* CsAgCl2 (space group Cmcm), Cl vacancy, site 4c at 0 0.72 0.25: DD-RSH-CAM transition level ε(−/+) measured from the VBM 3.48 eV, transition level ε(−/+) measured down from the CBM 2.26 eV
* orthorhombic PbS (lead(II) sulfide) (space group Cmcm), vacant S site: r²SCAN+rVV10 with HSE06 band edges (remark: further charges may be stable) transition level ε(+/2+) measured from the VBM 0.95 eV, transition level ε(+/2+) measured down from the CBM 0.66 eV, transition level ε(0/+) measured from the VBM 1.00 eV, transition level ε(0/+) measured down from the CBM 0.61 eV
* hexagonal lanthana (space group P3̄m1), N on the O site: PBE0 (remark: the host may rearrange around N_O(+2)) transition level ε(0/2+) measured from the VBM 2.30 eV
* monoclinic AgCdInSe₃ (space group Cm), interstitial H atom: HSE06 transition level ε(0/+) measured from the VBM 0.73 eV, transition level ε(0/+) measured down from the CBM 0.01 eV
* hexagonal CdTe (cadmium telluride) (space group P6₄22), antisite Cd on the Te sublattice: HSE06 (remark: further charges may be stable; From another starting structure this defect rearranged the whole cell, so a lower form exists, its energies are upper limits, and its levels may be wrong) transition level ε(0/2+) measured from the VBM 0.79 eV, transition level ε(0/2+) measured down from the CBM 0.13 eV
* Ba2Mg3F10 (space group C2/m), Ba vacancy, site 4i at 0.11 0 0.72: r²SCAN with HSE06 band edges (remark: further charges may be stable) transition level ε(2−/−) measured from the VBM 2.98 eV, transition level ε(2−/−) measured down from the CBM 6.51 eV
* monoclinic Ge₂P₂S₆ (space group Pc), interstitial H atom: HSE06 transition level ε(−/+) measured from the VBM 1.52 eV, transition level ε(−/+) measured down from the CBM 1.37 eV
* Ca2Al2O5 (space group Ima2), Ca vacancy: r²SCAN with HSE06 band edges (remark: further charges may be stable) transition level ε(2−/−) measured from the VBM 1.43 eV, transition level ε(2−/−) measured down from the CBM 3.87 eV
* monoclinic O₉P₂Sr₂Ti (space group Cc), vacant Sr site, Wyckoff position 4a (-0.0, 0.04, -0.0): r²SCAN with HSE06 band edges transition level ε(−/+) measured from the VBM 1.25 eV, transition level ε(−/+) measured down from the CBM 3.29 eV, transition level ε(2−/−) measured from the VBM 1.52 eV, transition level ε(2−/−) measured down from the CBM 3.02 eV
* tetragonal Cd₃Mg₂S₄Te (space group I4̄m2), N on the S site, Wyckoff 4f, x = 0, y = 0.5, z = 0.64: r²SCAN+rVV10 with HSE06 band edges (remark: further charges may be stable) transition level ε(−/0) measured from the VBM 0.40 eV, transition level ε(−/0) measured down from the CBM 1.37 eV
* tetragonal BTO (space group P4mm), W on the Ba site: HSE06 (remark: By its imaginary polar vibration the perfect crystal would distort at 0 K, and these numbers are for the undistorted form) transition level ε(3+/4+) measured from the VBM 2.07 eV, transition level ε(3+/4+) measured down from the CBM 1.29 eV, transition level ε(2+/3+) measured from the VBM 2.43 eV, transition level ε(2+/3+) measured down from the CBM 0.92 eV
* Bi2TeS2 (space group R3m), interstitial H: r²SCAN+rVV10 with HSE06 band edges transition level ε(0/+) measured from the VBM 1.15 eV, transition level ε(0/+) measured down from the CBM 0.00 eV
* ZnInGeAs3 (space group Cm), Al on Ge's site: r²SCAN+rVV10 with HSE06 band edges transition level ε(−/0) measured from the VBM 0.05 eV, transition level ε(−/0) measured down from the CBM 0.26 eV
* zinc blende aluminum nitride, Si on the N site: r²SCAN with HSE06 band edges (remark: further charges may be stable) transition level ε(−/0) measured from the VBM 3.25 eV, transition level ε(−/0) measured down from the CBM 1.30 eV
* orthorhombic CuHfInS₄ (space group Imma), Nb on the Hf site: r²SCAN with HSE06 band edges transition level ε(0/+) measured from the VBM 0.88 eV, transition level ε(0/+) measured down from the CBM 0.41 eV, transition level ε(−/0) measured from the VBM 1.25 eV, transition level ε(−/0) measured down from the CBM 0.04 eV
* monoclinic arsenic selenide, vacant As site, Wyckoff position 4e at (0.11, 0.18, 0.49): r²SCAN+rVV10 with HSE06 band edges (remark: further charges may be stable) transition level ε(−/+) measured from the VBM 0.81 eV, transition level ε(−/+) measured down from the CBM 1.19 eV, transition level ε(3−/−) measured from the VBM 1.56 eV, transition level ε(3−/−) measured down from the CBM 0.44 eV